Computed values

At the TASK level, a Ge vacancy near the interface of HfO2 on Ge(001) (7.5 Å into the Ge from interface 1, the upper (001) face of Ge against HfO2, at a site bonded to 4 Ge) (remark: one site in one model; a nearby site is lower; a lower state of another sort isn't counted; not converged with the cell's size; the same calculation in HSE06 missed its lab check) shows a thermodynamic transition level ε(0/-1) relative to the Ge valence band maximum of 0.32 eV.